## Au$_4$LaBa (I$\bar{4}$m2)
HSE06 results
density of states N(E) averaged over approximately E$_F$ ± 0.4 eV: 0.436 states/eV per atom

## Ti5Si3N (P63/mcm), neutral Ti vacancy (17-fold site), 36-atom cell, from the pure elements
r2SCAN+D3(BJ)-ATM results
energy of formation: 4.6 eV